DFT results

Formula; Symmetry; Case; Method; ΔE_f [eV]
MnCo2Ni2Al5; R-3m, #166; V_Mn⁰ center, Mn-rich; r2SCAN; 0.3
TaW7C8; P-6m2, #187; V_C⁰ center, C-rich; r2SCAN; 1.9
KSr3Ir2Ta2O12; P42/n; neutral O vacancy, O-rich; PBEsol; 4.3
MnTiO4; P21212, #18; V_O⁰ center, O-rich; r2SCAN; 2.6